BH₃* → BH₂* + H* on Ru(0001) precovered with 6.9 Cl/nm² (lateral cell area: 1.02 nm²) was studied in rev-vdW-DF2 (remark: the saddle has no imaginary mode on a rigid slab; the saddle is mainly another motion than the bond's breaking), where its B-H distance in the transition state (breaking bond) equals 1.36 Å, its net Bader charge on the adsorbate in the transition state equals -0.20 e and its zero-point correction to the forward barrier equals -0.02 eV.
Within rev-vdW-DF2, the dissociation of adsorbed BH₃ to adsorbed BH₂ and H on Ir(111) with 1.9 preadsorbed acetylacetonate ligands per nm² (1.61 nm² cell, acac: acetylacetonate) (remark: the saddle is mainly another motion than the bond's breaking; further bonds break past the saddle) is found to have a B-H distance in the transition state (breaking bond) of 1.37 Å, a magnitude of the transition state's imaginary frequency (rigid slab) of 356 cm-1, a net Bader charge on the adsorbate in the transition state of -0.02 e and a zero-point correction to the forward barrier of -0.02 eV.